Formula & System & Theory & Remark & Stable charge state at the VBM of 4H-SiC [e] & Thermodynamically stable charge state with the Fermi level at the 4H-SiC CBM [e] \\
\hline
C_i near the nitrided SiO$_2$/4H-SiC(11-20) interface & in SiO$_2$ (amorphous), d = 5.3 Å from interface 2, bonded neighbours 1 O + 1 Si and 1 O + 2 Si in charge states +2 and -1, respectively & HSE06 hybrid DFT & one site in one model; shallow levels aren't counted; includes a wider rearrangement of the stack & 2 & 0.00 \\